Computed values

TaZrCN [Pmm2] by r²SCAN-L => enthalpy of formation -1.15 eV atom⁻¹
ScSeF [Cmcm, #63] by PET-MAD-S 1.6 (machine-learned potential) => enthalpy of formation -2.96 eV atom⁻¹
LaHf2CoIr [Cmcm] by BEEF-vdW => enthalpy of formation -0.52 eV atom⁻¹
Ge7Si3 [Imm2] by vdW-DF3-opt2 (remark: doubtful: it includes the strain energy of another functional's geometry) => enthalpy of formation 0.02 eV atom⁻¹
Si2CGe [P63mc, #186] by PET-MAD-S 1.6 (machine-learned potential) => enthalpy of formation 0.34 eV atom⁻¹
WSeTe [Pm] by RPA@r²SCAN => enthalpy of formation -0.35 eV atom⁻¹
CuAgAl2Se2Te2 [P1, #1] by r²SCAN+SOC => enthalpy of formation -0.56 eV atom⁻¹
Rb3LuCl6 [R-3] by hybrid DFT (HSE06) => enthalpy of formation -2.28 eV atom⁻¹
ScKTe2 (scandium potassium telluride) [R3m, #160] by DFT (r2SCAN) => enthalpy of formation -1.38 eV atom⁻¹
NaAuF4 [I4/mcm] by MS0 => enthalpy of formation -1.75 eV atom⁻¹
Hg3BeSe2Te2 [Pmm2, #25] by SOGGA => enthalpy of formation -0.18 eV atom⁻¹
NaCuC2 (sodium copper carbide) [P4/mmm, #123] by DFT (r2SCAN) => enthalpy of formation 0.23 eV atom⁻¹
intermetallic CaZn4 [I4/mmm, #139] by LAK => enthalpy of formation -0.21 eV atom⁻¹
PbTi4O9 [C2] by MACE-MPA-0 (machine-learned potential) => enthalpy of formation -2.92 eV atom⁻¹
WTi3Si2Ge2 [Pmmm, #47] by MS1 (remark: doubtful: it includes the strain energy of another functional's geometry) => enthalpy of formation -0.28 eV atom⁻¹
Sc4HfCu [P4/mmm] by WC => enthalpy of formation -0.06 eV atom⁻¹
SiGe4C [Cm, #8] by revTPSS (remark: doubtful: it includes the strain energy of another functional's geometry) => enthalpy of formation 0.29 eV atom⁻¹
PbCdSe2 (lead cadmium selenide) [P3m1, #156] by LDA+SOC (remark: doubtful: it includes the strain energy of another functional's geometry) => enthalpy of formation -0.38 eV atom⁻¹
SrLaRu2Ge2 (strontium lanthanum ruthenium germanide) [P4mm, #99] by LAK => enthalpy of formation -0.63 eV atom⁻¹
intermetallic MoRh6Sn [P4/mmm, #123] by r²SCAN+SOC => enthalpy of formation -0.29 eV atom⁻¹
AgCuCdSnSe4 [I-4, #82] by DFT (r2SCAN) => enthalpy of formation -0.42 eV atom⁻¹
Ga4NP2Sb [P3m1, #156] by TM (remark: doubtful: it includes the strain energy of another functional's geometry) => enthalpy of formation -0.07 eV atom⁻¹
Cs4IrO4 (cesium iridium oxide) [C2/m, #12] by DFT (r2SCAN) => enthalpy of formation -1.34 eV atom⁻¹
intermetallic V2Cu3Ir3 [P-6m2, #187] by PET-MAD-S 1.6 (machine-learned potential) => enthalpy of formation -0.24 eV atom⁻¹
intermetallic Ta4Nb3 [R-3m, #166] by PET-OMAD-S (machine-learned potential) => enthalpy of formation 0.00 eV atom⁻¹
CsZnAgSe2 (cesium zinc silver selenide) [Cmme, #67] by LAK (remark: doubtful: it includes the strain energy of another functional's geometry) => enthalpy of formation -0.90 eV atom⁻¹
TiTaCuC (titanium tantalum copper carbide) [R3m, #160] by hybrid DFT (HSE06) (remark: doubtful: it includes the strain energy of another functional's geometry) => enthalpy of formation -0.42 eV atom⁻¹
CdSb2PbO6 [R3, #146] by BLYP => enthalpy of formation -1.07 eV atom⁻¹
intermetallic AgRu2 [I4/mcm, #140] by DFT (LDA) => enthalpy of formation 0.97 eV atom⁻¹
Cd2MgZn3S2Se4 [P1, #1] by DFT (PBEsol) => enthalpy of formation -0.76 eV atom⁻¹
intermetallic Sc4RhPd3 [P4/mmm, #123] by DFT (LDA) (remark: doubtful: it includes the strain energy of another functional's geometry) => enthalpy of formation -0.94 eV atom⁻¹
HfTiPd4Al2 [P-6m2] by BLYP (remark: doubtful: it includes the strain energy of another functional's geometry) => enthalpy of formation -0.74 eV atom⁻¹